Crystal, Case, Functional, Remark, Result
compacted amorphous SiO2, "one NH3 molecule, bottleneck geometry for a single cell: centre to nearest atom of the empty glass 1.9 Å, ring composition 8 Si and 8 O, shortest guest–glass separation H···O 1.99 Å", rev-vdW-DF2 on r²SCAN+rVV10 geometries, not checked against measurements; the glass is a bond-switching model, "Ea for permeation (highest transition state on the easiest route through the glass vs. the free gas) 0.88 eV; diffusion barrier (highest point on the lowest-barrier path through the glass, relative to the lowest-energy site) 1.38 eV"
OSG (SiCOH) with a Si-CH2-Si to Si-O-Si ratio of 1:3 (Si32C16O48H32 cell), "one HF molecule, diffusion bottleneck of a single cell, in an Si9C1O8 ring, centered 2.17 Å from the closest atom of the guest-free glass, closest contact d(H–O) = 1.57 Å", r²SCAN+rVV10, not checked against measurements; the glass is a bond-switching model, "Ea for permeation (highest transition state on the easiest route through the glass vs. the free gas) -0.04 eV; diffusion barrier (highest point on the lowest-barrier path through the glass, relative to the lowest-energy site) 0.55 eV; ZPE correction to the activation energy of permeation 0.09 eV"
hydrogenated amorphous SiC with 42 atomic percent hydrogen (simulated as Si40C44H60), "one HF molecule, in the limiting constriction of one cell, whose centre lies 1.68 Å from the nearest atom of the undistorted network, shortest contact 1.30 Å for H···H", rev-vdW-DF2 on r²SCAN+rVV10 geometries, not checked against measurements; the glass is a bond-switching model, "Ea for permeation (highest transition state on the easiest route through the glass vs. the free gas) 0.41 eV; diffusion barrier (highest point on the lowest-barrier path through the glass, relative to the lowest-energy site) 0.81 eV"
"hydrogenated amorphous silicon nitride (a-SiN:H, 20 at.% H, Si44N62H26 supercell)", "one H2 molecule, in the ring of 6 Si and 6 N atoms forming one cell's bottleneck, centred 1.72 Å from the nearest atom of the undisturbed network, closest approach 1.76 Å (H to H)", PBE0-D3(BJ) on r²SCAN+rVV10 geometries, not checked against measurements; the glass is a bond-switching model, "Ea for permeation (highest transition state on the easiest route through the glass vs. the free gas) 1.39 eV; diffusion barrier (highest point on the lowest-barrier path through the glass, relative to the lowest-energy site) 1.49 eV"
borosilicate glass with four B to 15 Si (modelled as Si30B8O72), "one H2 molecule, at one cell's bottleneck, in a ring of 7 Si and 7 O atoms, centred 2.06 Å from the nearest atom of the undisturbed glass, closest contact H to O 2.16 Å", r²SCAN on r²SCAN+rVV10 geometries, not checked against measurements; the glass is a bond-switching model, "Ea for permeation (highest transition state on the easiest route through the glass vs. the free gas) 0.43 eV; diffusion barrier (highest point on the lowest-barrier path through the glass, relative to the lowest-energy site) 0.48 eV"
amorphous phase of HfSiO4, "one He atom, diffusion bottleneck of a single cell, in an Hf2Si3O5 ring, centered 2.28 Å from the closest atom of the guest-free glass, closest contact d(He–O) = 2.39 Å", PBE0-D3(BJ) on r²SCAN+rVV10 geometries, not checked against measurements; a learned potential made the glass, "Ea for permeation (highest transition state on the easiest route through the glass vs. the free gas) 0.24 eV; diffusion barrier (highest point on the lowest-barrier path through the glass, relative to the lowest-energy site) 0.30 eV"
amorphous phase of HfO2, one Ar atom, r²SCAN on r²SCAN+rVV10 geometries, not checked against measurements; a learned potential made the glass; in some cells a lower path may be missing, "energy barrier for permeation from the gas phase to the highest saddle point on the most favourable path through the glass, median across 5 simulation cells 5.54 eV; median diffusion barrier over 5 cells (highest point on the lowest-barrier path through the glass, relative to the lowest-energy site) 3.58 eV"
amorphous SiBCN with 8% H (modelled as Si28B24N54C8H10), one Ne atom, r²SCAN on r²SCAN+rVV10 geometries, "not checked against measurements; the glass is a bond-switching model; in some cells the top is approximate, as no saddle converged", "energy barrier for permeation from the gas phase to the highest saddle point on the most favourable path through the glass, median across 5 simulation cells 0.51 eV; median diffusion barrier over 5 cells (highest point on the lowest-barrier path through the glass, relative to the lowest-energy site) 0.57 eV"